{"formula": "wurtzite ZnSe", "sg": "P63mc", "case": "(11-20) surface, 11.9 Å film", "measured": "ZnSe (cubic, F-43m): electron affinity 4.09 eV", "xc": "HSE06+D3(BJ)", "electron affinity [eV]": 3.33}
{"formula": "rhombohedral perovskite LaAlO3", "case": "(11-20) surface plane, 10.7 Å thick layer", "xc": "HSE06", "electron affinity [eV]": 1.96}
{"formula": "VCl3", "sg": "R-3", "case": "sheet, 2 layers", "xc": "r2SCAN+rVV10", "electron affinity [eV]": 6.00}
{"formula": "Sr2MgH6", "sg": "P-3m1", "case": "(10-10) surface, 18.7 Å film", "xc": "r2SCAN+D4", "electron affinity [eV]": 0.78}
{"formula": "zinc oxide (ZnO)", "case": "(10-10) surface plane, 11.2 Å thick layer", "measured": "electron affinity 4.6 eV (single crystal, (10-10) face, sputtered and annealed, extrapolated to time zero after annealing, ARUPS)", "xc": "RPBE+D3", "electron affinity [eV]": 4.61}
{"formula": "Cs2Au2Br3Cl3", "sg": "Fmm2", "case": "(110) surface plane, 8.0 Å thick layer", "xc": "PBE", "remark": "doubtful: the k-mesh, or the interpolation on it, may be too coarse", "electron affinity [eV]": 5.26}
{"formula": "indium aluminum nitride (InAlN2)", "sg": "P3m1", "case": "(11-20) surface plane, 9.9 Å thick layer", "xc": "PBE0@PBE", "electron affinity [eV]": 3.70}
{"formula": "CrPS4", "sg": "C2/m", "case": "sheet, 1-layer", "xc": "LDA", "electron affinity [eV]": 5.23}
{"formula": "SnBiSbTe4", "sg": "R-3m", "case": "sheet, 1 layer", "xc": "optB86b-vdW", "electron affinity [eV]": 4.40}
{"formula": "rh-In2O3", "case": "(0001) surface plane, 7.3 Å thick layer", "measured": "In2O3 (Ia-3): electron affinity 4.5 eV", "xc": "PBEsol", "electron affinity [eV]": 5.16}
{"formula": "InGa2As2Sb", "sg": "P3m1", "case": "(11-20) surface plane, 4.3 Å thick layer", "xc": "r2SCAN", "electron affinity [eV]": 3.67}
{"formula": "Bi3SbS6", "case": "neutral V_S center (site 3 of 6) in a sheet, 30-atom supercell", "xc": "r2SCAN+D4", "electron affinity [eV]": 4.17}
{"formula": "BN", "sg": "Fmm2", "case": "sheet, 2-layer stack", "measured": "BN (cubic, F-43m): electron affinity -0.3 eV", "xc": "HSE03", "electron affinity [eV]": 1.22}
{"formula": "intermetallic NaBaBi", "sg": "P-62m", "case": "(10-10) surface plane, 14.8 Å thick layer", "xc": "HSE06@PBE", "electron affinity [eV]": 2.19}
{"formula": "PbSe", "case": "(001) film, about 9 Å thick, with Ba for the outermost Pb", "xc": "PBEsol", "electron affinity [eV]": 2.55}
{"formula": "Al3PAs2", "sg": "I-4m2", "case": "(100) surface plane, 3.9 Å thick layer", "xc": "r2SCAN", "electron affinity [eV]": 3.66}